Computed values

Mo2 Nb1 Se8 W1 [P3m1], at 6 GPa
functional: PBE+D3(BJ)
volume per atom: 18.4 A^3/atom

Bi5 Sb3 [R3m], [11-20] axis strained uniaxially by -1.6%
functional: r2SCAN meta-GGA
volume per atom: 34.9 A^3/atom